According to LDA+SOC, Ne [Im-3m] (remark: doubtful) has a hole eff. mass (directional harmonic avg.) of 5.743 mₑ.